cubic CaPb3 (Pm-3m); HSE06 + SOC; Seebeck coefficient α at room temperature without doping -13 μV K⁻¹; Seebeck coefficient α at 600 K without doping -28 μV K⁻¹; Seebeck coefficient α at 900 K without doping -27 μV K⁻¹
Cu2GeS3 (Imm2); HSE06 + SOC; undoped a-axis Seebeck coefficient at 600 K -158 μV K⁻¹; undoped a-axis Seebeck coefficient at 900 K -157 μV K⁻¹; thermoelectric power of the undoped crystal parallel to the b axis at 600 K -667 μV K⁻¹; thermoelectric power of the undoped crystal parallel to the b axis at 900 K -441 μV K⁻¹; undoped c-axis Seebeck coefficient at 600 K -76 μV K⁻¹; undoped c-axis Seebeck coefficient at 900 K -3 μV K⁻¹
trigonal InSiS3 (P-31m); r2SCAN + SOC; Seebeck coefficient α at 900 K without doping -597 μV K⁻¹
delafossite AgRhO2 (R-3m); r2SCAN + SOC (remark: The undoped crystal's own electrons and holes change the coefficient by 10 μV/K or more up to 10¹⁸ per cm³ at 600 K and up to 10¹⁹ at 900 K, and the second set's often at heavier doping and lower temperature too. Those values, of which some even have their sign reversed, hang on the gap, and on giving electrons and holes the same relaxation time. r2SCAN usually makes a gap too narrow. HSE06 gives these bands a gap of 2.12 eV); Seebeck coefficient α at 600 K without doping -492 μV K⁻¹; Seebeck coefficient α at 900 K without doping -354 μV K⁻¹